We ran r2SCAN on Sr$_3$P$_{14}$ [P2$_1$/c] and found that its elastic stiffness constant C$_{44}$ is 15.6 GPa, its elastic stiffness constant C$_{55}$ is 15.6 GPa, its elastic stiffness constant C$_{66}$ is 18.3 GPa, its elastic stiffness constant C$_{15}$ is -0.2 GPa, its elastic stiffness constant C$_{25}$ is 4.8 GPa and its elastic stiffness constant C$_{35}$ is -1.2 GPa. When C$_2$H$_{10}$Li$_2$N$_2$O$_8$S$_2$ [C2/c] is calculated with r²SCAN+rVV10, the average electron effective mass is 0.97 m_e. When Cs$_2$K$_3$NaI$_6$ [C2/m] is calculated with r²SCAN+rVV10, the atomic volume is 45.9 Å3/atom. We ran r2SCAN on MgAuIn [P-62m] and found that its absorption cross section per unit volume of a small sphere in water from 400 to 700 nm is 12 μm²/μm³ and its absorption cross section per unit volume of a small sphere in water from 700 to 1350 nm is 3.4 μm²/μm³. We ran r²SCAN+rVV10 on C22H24Er2O16 [P-1] and found that its average Bader volume per Er atom is 12.0 Å^3, its average Bader volume per H atom is 4.9 Å^3, its average Bader volume per C atom is 8.7 Å^3 and its average Bader volume per O atom is 15.2 Å^3. When CeIrH$_4$ [C2/c] is calculated with r²SCAN shifted to the HSE06 gap, the refractive index for 589 nm light polarised at an angle of 32° to the a-axis is 2.78, the principal refractive index at 589 nm approximately along b* is 2.81 and the index of refraction at 589 nm for light polarized 16° from the c-axis is 3.08. We ran r²SCAN+rVV10 shifted to the HSE06 gap on RbAgBeBr$_4$ [P2$_1$/m] and found that its n$_∞$ is 1.84, its optical permittivity ε$_{opt}$ is 3.37, its optical constant n at 589 nm is 1.87, its birefringence Δn at long wavelengths is 0.037, its double refraction for 589 nm light is 0.040 and its constringence is 35. When Ba$_6$NiPt$_2$ [C2/m] is calculated with r²SCAN+rVV10, the Ba 5p orbital occupancy per atom is 6.0, the occupied Ba 5p band centre relative to E$_F$ is -14.12 eV, the Ni 3d orbital occupancy per atom is 9.2, the occupied Ni 3d band centre relative to E$_F$ is -1.32 eV, the Pt 5d orbital occupancy per atom is 9.5 and the occupied Pt 5d band centre relative to E$_F$ is -3.01 eV. We ran r2SCAN on NaCa$_2$GaF$_8$ [Cmmm] and found that its E$_f$ is -3.57 eV atom⁻¹. When ScMo2 [Fd-3m] is calculated with r2SCAN, the average Bader volume per Sc atom is 11.4 Å^3 and the average Bader volume per Mo atom is 21.5 Å^3. We ran r²SCAN+rVV10 on La6P5S [C2/m] and found that its elastic stiffness constant C$_{46}$ is 20.0 GPa. We ran r2SCAN on Na2MgRhO4 [P2/m] and found that its site-projected magnetic moment of Rh is 0.50 μ_B. We ran r2SCAN on LaAu$_4$ZnAl$_2$ [R-3m] and found that its K$_0$ is 107 GPa. When tetradymite-type Sb$_2$Te$_2$Se is calculated with r²SCAN+rVV10, the elastic stiffness constant C$_{11}$ is 82.5 GPa, the elastic stiffness constant C$_{12}$ is 19.8 GPa, the elastic stiffness constant C$_{13}$ is 17.2 GPa, the elastic stiffness constant C$_{33}$ is 33.1 GPa, the elastic stiffness constant C$_{44}$ is 16.7 GPa and the elastic stiffness constant C$_{14}$ is -8.7 GPa. We ran r2SCAN on HfZrS [C2/m] and found that its mean Bader effective charge Q$_B$ of Hf is 0.65 e, its mean Bader effective charge Q$_B$ of Zr is 0.88 e and its mean Bader effective charge Q$_B$ of S is -1.53 e. When Rb2In2(Te4O10)(TeO3)2 [P-1] is calculated with r2SCAN, the average Bader volume per Rb atom is 27.7 Å^3, the average Bader volume per In atom is 11.6 Å^3, the average Bader volume per Te atom is 18.7 Å^3 and the average Bader volume per O atom is 16.4 Å^3. When LaCu [Pnma] is calculated with r2SCAN, the average Bader volume per La atom is 26.3 Å^3 and the average Bader volume per Cu atom is 22.9 Å^3. When CsLi$_2$TeCl [I4mm] is calculated with r²SCAN+rVV10 shifted to the HSE06 gap, the E$_{onset}$ (direct absorption, α = 1/μm) is 3.67 eV, the calculated optical absorption onset relative to E$_g$ is 0.20 eV, the E$_{onset}$ (direct absorption, α = 10/μm) is 4.31 eV, the direct-transition absorption coefficient α(589 nm) is 0.00 per μm and the limiting efficiency of a 0.5-micrometre-thick solar cell based on the direct absorption spectrum is 0.7 %. We ran r²SCAN+rVV10 on In$_2$TiTa$_2$Se$_6$ [C2/m] and found that its unscreened Drude plasma energy is 2.11 eV, its minimum unscreened ħω_p over polarizations is 1.28 eV, its energy of the lowest plasmon mode is 18.57 eV, its solar absorptance of an opaque sample is 60 %, its luminous transmittance of a 10 nm thick film is 46 % and its hyperbolic spectral bandwidth Δ(ħω) is 0.07 eV. When Hf3SbS8 [R-3m] is calculated with r²SCAN+rVV10, the Drude plasma frequency is 1.99 eV, the rms band velocity at the Fermi level is 4.98 ×10⁵ m/s, the product of resistivity and mean free path is 62.5 ×10⁻¹⁶ Ω m², the minimum plasma frequency is 0.38 eV, the maximum Drude plasma frequency is 2.43 eV and the ρλ along the most favorable axis is 42.2 ×10⁻¹⁶ Ω m². We ran r2SCAN on La5Pd [Cmmm] and found that its imaginary dielectric function ε$_2$ (interband only) at 0.5 eV is 108, its imaginary dielectric function ε$_2$ (interband only) at 0.75 eV is 73, its imaginary dielectric function ε$_2$ (interband only) at 1 eV is 50, its imaginary dielectric function ε$_2$ (interband only) at 1.25 eV is 37, its imaginary dielectric function ε$_2$ (interband only) at 1.5 eV is 31 and its imaginary dielectric function ε$_2$ (interband only) at 2 eV is 20. When Sr2Mg4AlSn3 [P-4m2] is calculated with r2SCAN, the DOS at the Fermi level (SOC included) is 0.27 per eV per atom. We ran HSE06 on C15H17N3O2S [P-1] and found that its calculated smallest valence-to-conduction band separation at the same k-point is 2.10 eV and its calculated fundamental gap including spin–orbit effects is 2.01 eV. When Tl2SrCuBr5 [Cmc21] is calculated with r²SCAN+rVV10, the atomic volume is 30.9 Å3/atom.